First-principles data

## free-standing (110) slab of nonpolar orthorhombic (Pbcn) Hf₀.₅Zr₀.₅O₂ with 4 cation layers, 5.0 x 5.7 x 5.2 Å reference cell for hkl, interleaved Hf and Zr planes, top and bottom surfaces each with 2 H₂O adsorbed per 39 Å² cell
one-shot HSE06 on r2SCAN+rVV10 orbitals and geometries results
remark: not checked against measurements; sensitive to the arrangement of H; the k-mesh can miss a band edge
E_vac − E_CBM(bulk) averaged over both faces: 1.75 eV